Simulation summary

- amorphous GaZnO_x (Ga/Zn = 1/2), O atom (bonded to 1 Ga and 3 Zn; 2.95 Å from the defect) at interstitial H (charge -1; as H on metal; nearest metals Zn at 1.6 Å, Zn at 1.7 Å, Zn at 2.9 Å, Ga at 3.0 Å and Zn at 3.2 Å): r2SCAN (remark: not checked against measurements; a learned potential made the glass; usually not the lowest form at this charge; without the cell's charged background, about 0.2 eV higher per unit of positive charge; with the core hole its sign may differ) O 1s BE shift (initial state only) vs. mean O BE of the defect-free film 0.22 eV, initial-state contribution to the O 1s binding energy shift, referenced to the same atom with no defect present -0.19 eV
- amorphous form of InGaZnO₄, O atom (bonded to 2 In, 1 Ga and 1 Zn at 1.86 to 2.34 Å), no defects, quench #6: HSE06 on r2SCAN geometries (remark: such values missed their lab check; a learned potential made the glass) ¹⁷O C_Q -3.59 MHz
- amorphous oxide with a metal composition of In:Ga:Zn = 4:2:3, O atom (bonded to 1 In, 1 Ga and 2 Zn; 3.80 Å from the defect) at interstitial H (charge +1; as a hydroxyl; nearest metals Ga at 2.5 Å, In at 2.5 Å, In at 2.6 Å, Ga at 2.7 Å and In at 2.8 Å): r2SCAN (remark: not checked against measurements; a learned potential made the glass; without the cell's charged background, about 0.2 eV higher per unit of positive charge; with the core hole its sign may differ) O 1s BE shift (initial state only) vs. mean O BE of the defect-free film 0.14 eV, initial-state contribution to the O 1s binding energy shift, referenced to the same atom with no defect present 0.05 eV
- Pt placed in a single Ti vacancy 1.3 Å below the γ-TiAl(110) surface with Al termination, indexed on the four-atom unit cell: r2SCAN+rVV10 on rescaled rev-vdW-DF2 geometries (remark: the same calculation in rev-vdW-DF2 missed its lab check on pure metals; the slab may have a lower magnetic state) Pt_Ti defect formation energy with chemical potentials from solid Pt and solid Ti -1.22 eV, segregation energy ΔE_seg referenced to a like site 4.2 Å beneath the surface (negative values favour this site) -0.37 eV
- pair of neutral Ni and Nb atoms in vacuum, lowest state found, E(AB) − E(A) − E(B): scalar-relativistic CCSD(T) (remark: not checked against measurements; less sure, as one determinant describes the pair poorly) pair potential V(r) at r = 0.8 Å 301.0 eV, pair potential V(r) at r = 0.9 Å 175.1 eV, pair potential V(r) at r = 1 Å 104.6 eV, pair potential V(r) at r = 2 Å -2.058 eV
- beta-Ga₂O₃, Nb-on-Ga substitution, q = +2 defects on Ga(oct) sites at 1E20/cm³, excl. free-carrier scattering, directional avg.: r2SCAN + T-matrix and Boltzmann transport (remark: this method missed its lab check on dopants that give free carriers; the defect's scattering is probably a little low; probably a little high, from the phonon mesh) lattice thermal conductivity reduction at 300 K 19 %, thermal resistivity increment ΔW (300 K) 13 m K/kW
- Ti(CH₃NCH₂) adsorbed on the Si-terminated C54 TiSi₂(111) surface: rev-vdW-DF2 net Bader charge of the adsorbate 0.47 e, work function change upon adsorption at one adsorbate per 1.36 nm² -0.51 eV, highest unscaled harmonic adsorbate frequency ω_max 3011 cm⁻¹
- pristine Ir(111), C atom (in C2H5; bonded to 2 H and C, and to Ir of the surface) of reacted ZnEt2 (split into C2H5Zn (on Ir) and C2H5 (on Ir)), surface coverage 0.98 nm⁻²: r2SCAN ΔSCF on r2SCAN+rVV10 geometries (remark: its lab check passed, but had no case like this; other products may be lower) E_B(C 1s) (E_F = 0, calibrated to one experimental line) 282.85 eV